Calculated properties

We ran PET-OMat-S (machine-learned potential) on Zn8Ag5Cd3 (space group Pm-3m, cubic) (remark: doubtful: the cell and its end members may not have kept one structure) and found that its energy of mixing ΔE_mix (reference states: AgZn and CdZn, both in space group Pm-3m) is -5.866 meV atom⁻¹.